First-principles data

crystal & system & functional & remark & result \\
\hline
amorphous In-Ga-Zn-O (In:Ga:Zn = 3:2:1) & hydroxyl's O at interstitial H (charge +1) & HSE06 on r2SCAN geometries & such values missed their lab check; a learned potential made the glass; some sites include a lasting rearrangement of the glass & average magnitude of C_Q = e²qQ/h for ¹⁷O over the 8 sites with a bonding environment of 2 In and 1 Ga 5.18 MHz; average magnitude of C_Q = e²qQ/h for ¹⁷O over the 4 sites with a bonding environment of 2 In and 1 Zn 5.16 MHz; average magnitude of C_Q = e²qQ/h for ¹⁷O over the 5 sites with a bonding environment of 1 In and 1 Ga 6.03 MHz \\
InGaZnO$_4$ quenched into the amorphous state at 3 K ps⁻¹ & hydroxyl's O at interstitial H (charge +1) & HSE06 on r2SCAN geometries & such values missed their lab check; a learned potential made the glass; some sites include a lasting rearrangement of the glass & mean absolute ¹⁷O NQCC (C_Q) of 33 oxygen sites 5.42 MHz; minimum magnitude of the ¹⁷O quadrupolar coupling constant C_Q over 33 sites 2.72 MHz; maximum absolute nuclear quadrupole coupling constant C_Q of oxygen-17 among 33 sites 7.55 MHz; 1σ width of the distribution of oxygen-17 quadrupolar coupling (C_Q) magnitudes over 33 sites 1.16 MHz; mean absolute value of C_Q(O-17) over the 3 sites bonded to 2 In 6.04 MHz; average magnitude of C_Q = e²qQ/h for ¹⁷O over the 5 sites with a bonding environment of 2 In and 1 Zn 5.62 MHz \\
amorphous Ga-Zn oxide (Ga:Zn = 5:1) & hydroxyl's O at interstitial H (charge +1) & LAK on r2SCAN geometries & such values missed their lab check; a learned potential made the glass; some sites include a lasting rearrangement of the glass & average magnitude of C_Q = e²qQ/h for ¹⁷O over the 4 sites with a bonding environment of 1 Ga and 1 Zn 6.37 MHz \\
amorphous In-Ga-Zn oxide (In:Ga:Zn = 2:3:1) & O atom (of those within 4 Å) whose 1s level changes most at an O vacancy (charge +2) & HSE06 on r2SCAN geometries & such values missed their lab check; a learned potential made the glass; some sites include a lasting rearrangement of the glass & mean absolute ¹⁷O NQCC (C_Q) of 36 oxygen sites 4.29 MHz; minimum magnitude of the ¹⁷O quadrupolar coupling constant C_Q over 36 sites 1.59 MHz; maximum absolute nuclear quadrupole coupling constant C_Q of oxygen-17 among 36 sites 6.96 MHz; 1σ width of the distribution of oxygen-17 quadrupolar coupling (C_Q) magnitudes over 36 sites 1.46 MHz; average magnitude of C_Q = e²qQ/h for ¹⁷O over the 8 sites with a bonding environment of 2 In and 1 Ga 5.63 MHz; mean ¹⁷O abs(C_Q), 5 sites bonded to 2 In, 1 Ga and 1 Zn 2.90 MHz \\